First-principles data

tetragonal Sr₂Ag₃Ga₄Al [P4̄m2] by r2SCAN meta-GGA => lightness in the CIE L*a*b* color space 82, a* value -2, CIE b* 11, C* value in CIELAB color space 11
trigonal Zr₃As₂P [P3̄m1] by r2SCAN meta-GGA => lightness in the CIE L*a*b* color space 70, a* value -1, CIE b* -3, C* value in CIELAB color space 4
tetragonal CuAuTe₂ [I4̄2d] by r²SCAN+rVV10 => lightness in the CIE L*a*b* color space 85, a* value -5, CIE b* 76, C* value in CIELAB color space 76
orthorhombic ScIr₆Ga₅ [Cmmm] by r2SCAN meta-GGA => lightness in the CIE L*a*b* color space 72, a* value 3, CIE b* 1, C* value in CIELAB color space 4
Mg3RhAl3Si2 [P-62m] by r2SCAN meta-GGA => lightness in the CIE L*a*b* color space 78, a* value 2, CIE b* 3, C* value in CIELAB color space 4
tetragonal SrMgAu₂Sn [I4̄m2] by r2SCAN meta-GGA => lightness in the CIE L*a*b* color space 83, a* value -4, CIE b* 10, C* value in CIELAB color space 11
tetragonal CaRu₂Ge₂ [I4/mmm] by r2SCAN meta-GGA => lightness in the CIE L*a*b* color space 72, a* value 1, CIE b* 4, C* value in CIELAB color space 4
tetragonal IrPd₂Zn₅ [I4/mmm] by r2SCAN meta-GGA => lightness in the CIE L*a*b* color space 81, a* value 0.00, CIE b* 12, C* value in CIELAB color space 12
tetragonal Zr₂Pt₉Sb [P4/mmm] by r2SCAN meta-GGA => lightness in the CIE L*a*b* color space 80, a* value 1, CIE b* -2, C* value in CIELAB color space 2
tetragonal Zr₂Ni₂Al [P4/mbm] by r2SCAN meta-GGA => lightness in the CIE L*a*b* color space 79, a* value 0.00, CIE b* 1, C* value in CIELAB color space 1
orthorhombic Mg₂Pt₅Sn [Pbam] by r2SCAN meta-GGA => lightness in the CIE L*a*b* color space 86, a* value 0.00, CIE b* 6, C* value in CIELAB color space 6
tetragonal ScCoIn₅ [P4/mmm] by r2SCAN meta-GGA => lightness in the CIE L*a*b* color space 84, a* value -4, CIE b* 4, C* value in CIELAB color space 6
L12 Cu₃Al [Pm3̄m] by r2SCAN meta-GGA => lightness in the CIE L*a*b* color space 75, a* value 31, CIE b* -2, C* value in CIELAB color space 31
SrTl [Pm-3m] by r2SCAN meta-GGA => lightness in the CIE L*a*b* color space 80, a* value 17, CIE b* -1, C* value in CIELAB color space 17
Cu6Zn2Ga [C2/m] by r2SCAN meta-GGA => lightness in the CIE L*a*b* color space 84, a* value 9, CIE b* 7, C* value in CIELAB color space 11
orthorhombic Au₃P (gold(I) phosphide) [Pmmn] by r2SCAN meta-GGA => lightness in the CIE L*a*b* color space 82, a* value -2, CIE b* 6, C* value in CIELAB color space 6
BaAgIn3 [I4mm] by r2SCAN meta-GGA => lightness in the CIE L*a*b* color space 79, a* value 4, CIE b* -2, C* value in CIELAB color space 5
hexagonal Ba₃ScTe₅ [P6₃/mcm] by r²SCAN+rVV10 => lightness in the CIE L*a*b* color space 59, a* value -2, CIE b* -4, C* value in CIELAB color space 4
rhombohedral Ti₂Ni₂SnSb [R3m] by r2SCAN meta-GGA => lightness in the CIE L*a*b* color space 76, a* value 2, CIE b* -1, C* value in CIELAB color space 2
trigonal Mn₃CrTe₄ [P3̄m1] by r2SCAN meta-GGA => lightness in the CIE L*a*b* color space 68, a* value 0.00, CIE b* -2, C* value in CIELAB color space 2
rhombohedral Sb₂Po₂Se [R3̄m] by r²SCAN+rVV10 => lightness in the CIE L*a*b* color space 88, a* value 0.00, CIE b* -1, C* value in CIELAB color space 1
orthorhombic Ti₃Cu₃Ga₂ [Pmmm] by r2SCAN meta-GGA => lightness in the CIE L*a*b* color space 76, a* value 0.00, CIE b* 6, C* value in CIELAB color space 6
tetragonal Y₄AsTe₃ [I4/mmm] by r²SCAN+rVV10 => lightness in the CIE L*a*b* color space 45, a* value 4, CIE b* -14, C* value in CIELAB color space 15
tetragonal Lu₂BiO₂ [I4/mmm] by r2SCAN meta-GGA => lightness in the CIE L*a*b* color space 70, a* value 23, CIE b* 43, C* value in CIELAB color space 48
Sc5GaS4 [I4/m] by r2SCAN meta-GGA => lightness in the CIE L*a*b* color space 73, a* value -1, CIE b* 7, C* value in CIELAB color space 7
Zr3Rh2PdZnAl2 [Amm2] by r2SCAN meta-GGA => lightness in the CIE L*a*b* color space 81, a* value -3, CIE b* 4, C* value in CIELAB color space 5
cubic Ca₄CuIn₁₂ [Im3̄m] by r2SCAN meta-GGA => lightness in the CIE L*a*b* color space 92, a* value -1, CIE b* 4, C* value in CIELAB color space 4
monoclinic La₂PtAg [P2₁/m] by r2SCAN meta-GGA => lightness in the CIE L*a*b* color space 73, a* value 6, CIE b* 8, C* value in CIELAB color space 10
trigonal HfNb₂C₃ [P3̄m1] by r2SCAN meta-GGA => lightness in the CIE L*a*b* color space 64, a* value 8, CIE b* 0.00, C* value in CIELAB color space 8
cubic Ta₃Al₂C [P4₁32] by r2SCAN meta-GGA => lightness in the CIE L*a*b* color space 78, a* value 1, CIE b* 4, C* value in CIELAB color space 4
hexagonal CaMg₃Ni₂ [P6/mmm] by r2SCAN meta-GGA => lightness in the CIE L*a*b* color space 82, a* value -1, CIE b* -5, C* value in CIELAB color space 5
tetragonal Hf₂TiPd [P4/mmm] by r2SCAN meta-GGA => lightness in the CIE L*a*b* color space 80, a* value 0.00, CIE b* 12, C* value in CIELAB color space 12